Simulation summary

cubic SnFeLu in F-43m by DFT (r2SCAN) => formation energy -0.12 eV/atom
BiSbI2 in C2/m by r2SCAN+rVV10 => formation energy -0.31 eV/atom
orthorhombic IrRa2H4 in Immm by DFT (r2SCAN) => formation energy -0.49 eV/atom
Sr3Ta2O8 in Pm by DFT (r2SCAN) => formation energy -3.21 eV/atom
tetragonal MoMg2SrN4 in I-42m by DFT (r2SCAN) => formation energy -0.99 eV/atom
monoclinic TaAlO4 in C2/m by DFT (r2SCAN) => formation energy -3.20 eV/atom
orthorhombic SnLaH in Cmcm by DFT (r2SCAN) => formation energy -0.83 eV/atom
monoclinic LaBa2SbO6 in C2/m by DFT (r2SCAN) => formation energy -2.86 eV/atom
triclinic Tl2I4O3 in P-1 by r2SCAN+rVV10 => formation energy -0.45 eV/atom
Y4Pt3 in I-43d by DFT (r2SCAN) => formation energy -1.16 eV/atom
tetragonal SnAlNaS4 in I-4 by DFT (LDA) => formation energy -0.84 eV/atom
orthorhombic Rh8Ca3B6 in Fmmm by DFT (r2SCAN) => formation energy -0.70 eV/atom